{"compound": "Mg3BN3", "space_group": "P4/mmm, tetragonal", "system": "P = 8 GPa", "method": "r²SCANh", "calculated Eg [eV]": 1.3}
{"compound": "Ca3Zn5S5Se3", "space_group": "P3m1, trigonal", "method": "GGA-PBEsol", "hole effective mass (harmonic mean over directions) [m0]": 0.398}
{"compound": "Sc-Cu-Al compound Sc2CuAl", "space_group": "P4/mmm, tetragonal", "method": "HSE", "min. optical phonon freq. at Γ (imag. as negative) [cm-1]": 129.5}
{"compound": "Ti-Pd-Cu-Au compound TiPdCuAu", "space_group": "I-4m2, tetragonal", "method": "WC", "net magnetic moment μ [μB/atom]": 0.1}
{"compound": "CuAg2Ni3O6", "space_group": "C2/m", "method": "GGA-PBEsol", "formation enthalpy [eV atom⁻¹]": -0.5}
{"compound": "K3H3BrCl2I3", "space_group": "P1, triclinic", "method": "LDA", "remark": "doubtful: it includes the strain energy of another functional's geometry", "formation enthalpy [eV atom⁻¹]": -1.2}
{"compound": "Sc4YAlN6", "space_group": "Amm2", "method": "GGA-PBEsol", "min. optical phonon freq. at Γ (imag. as negative) [cm-1]": -154.1}
{"compound": "Be5S4Te", "space_group": "I-4m2, tetragonal", "method": "SevenNet-0 (machine-learned potential)", "elastic stiffness constant C44 [GPa]": 50.28, "Voigt-Reuss-Hill Poisson ratio ν_VRH": 0.275, "polycrystalline longitudinal sound velocity [km s⁻¹]": 6.743, "speed of sound (shear waves, polycrystal) [km s⁻¹]": 3.756, "Debye temperature from elastic constants [K]": 495.8}
{"compound": "Pb5Si3 (lead silicide)", "space_group": "Cm, monoclinic", "method": "GGA-PBEsol", "cell volume per atom [Å^3/atom]": 32}
{"compound": "KRuF6 (potassium ruthenium fluoride)", "space_group": "R-3, rhombohedral", "method": "GGA-PBEsol", "elastic stiffness constant C44 [GPa]": 4.59, "largest atomic spin magnetic moment [μ_B]": 1.726, "Voigt-Reuss-Hill Poisson ratio ν_VRH": -0.035, "polycrystalline longitudinal sound velocity [km s⁻¹]": 1.384, "speed of sound (shear waves, polycrystal) [km s⁻¹]": 0.995, "Debye temperature from elastic constants [K]": 116.3}
{"compound": "Ti-Cr-Mn-Fe compound Ti2CrMn2Fe", "space_group": "C2/m, monoclinic", "method": "r²SCAN", "remark": "doubtful", "mean bond length between the Ti site and its 16 nearest neighbours [Å]": 2.881}
{"compound": "LaCoAl4Ge2 (lanthanum cobalt aluminum germanide)", "space_group": "R-3m, rhombohedral", "method": "r²SCAN", "min. optical phonon freq. at Γ (imag. as negative) [cm-1]": 89.58}
{"compound": "CuSn2As3", "space_group": "Cc", "method": "vdW-DF3-opt2", "remark": "doubtful: it includes the strain energy of another functional's geometry", "formation enthalpy [eV atom⁻¹]": 0.0}
{"compound": "Rb2NaInCl4", "space_group": "P2/m", "method": "PET-OMat-S (machine-learned potential)", "min. optical phonon freq. at Γ (imag. as negative) [cm-1]": 33.09}
{"compound": "Ru2B3 (ruthenium boride)", "space_group": "P63/mmc, hexagonal", "method": "SCAN+rVV10", "density of states within about 0.2 eV of the Fermi energy [states/eV per atom]": 0.173}
{"compound": "Li4BaSb2 (lithium barium antimonide)", "space_group": "R-3m, rhombohedral", "method": "SCAN+rVV10", "cell volume per atom [Å^3/atom]": 24}